Computed values

compound	system	functional	remark	Ti-O distance in the transition state (breaking bond) [Å]	magnitude of the transition state's imaginary frequency (rigid slab) [cm-1]	net Bader charge on the adsorbate in the transition state [e]	zero-point correction to the forward barrier [eV]
the reaction Ti(CH3CH(CH3)O)* → Ti* + CH3CH(CH3)O* on Si/Ti-terminated Ti5Si3(0001)	-	rev-vdW-DF2	the program warned about an electronic state	3.36	52	0.29	-0.02
the reaction Ti(CH3CH(CH3)O)4* → Ti(CH3CH(CH3)O)3* + CH3CH(CH3)O* on Si-terminated C54-TiSi2(111) precovered with 7.7 CH3 per nm²	1.82 nm² cell	rev-vdW-DF2	the surface itself rearranges; the layer rearranges into a higher form than its reference, and a lower one may exist; a lower path, on which other bonds change too, may exist	2.12	42	-0.24	0.04